Calculated properties

At the DFT (r2SCAN) level, an excess electron self-trapped as a small polaron in antifluorite Mg2Ge (remark: no self-trapped carrier was found) shows a polaron self-trapping energy of 0.00 eV.
At the DFT (r2SCAN) level, the Ta4Nb3 (10-17) surface (R-3m, #166) (Ta4Nb3 termination above Ta4Nb3) shows a mean of the two principal surface stresses (tension positive) of 2.5 N/m.
According to r²SCAN+rVV10, a neutral mercury-site vacancy (V_Hg) in Mg2HgZn2Se5 (I-4m2, #119) (at the Hg-rich extreme) has a formation energy of 2.3 eV.
According to hybrid DFT (HSE06), the NaDyNiWO6 (1 0 0) surface (P21, #4) (O termination above O, O and Dy, from the bulk band edges) (remark: 4f levels left out) has an E_vac − E_CBM of 2.8 eV.
At the r²SCAN with HSE06 band edges level, ordered Hf0.25Ti0.75O2 (P-1, #2) (remark: only lower bounds) shows an n-type doping limit below the CBM of -0.32 eV.
At the DFT (r2SCAN) level, the PdSi2 (1 1 0) surface (Cmce, #64) (Si termination above Pd) shows a mean of the two principal surface stresses (tension positive) of 2.9 N/m.
According to DFT (r2SCAN), the Ce4NS3Cl3 (0 1 0) surface (Cmc21, #36) (S termination above 2 Cl) has a shift of the outer S atoms toward the vacuum, relative to the slab midplane of -0.12 angstrom.
According to r²SCAN with HSE06 band edges, a tantalum-site vacancy (V_Ta) in LaTa3O9 (Pnma, #62) (Wyckoff 4a (0, 0, 0), at the chemical potential limit that most favors the defect) has a formation energy (charge +3, Fermi level at VBM) of 3.73 eV, a formation energy (charge +2, Fermi level at VBM) of 4.28 eV, a formation energy (charge 0, Fermi level at VBM) of 6.75 eV, a formation energy (charge -1, Fermi level at VBM) of 8.26 eV, a formation energy (charge -2, Fermi level at VBM) of 10.46 eV and a formation energy (charge -3, Fermi level at VBM) of 12.47 eV.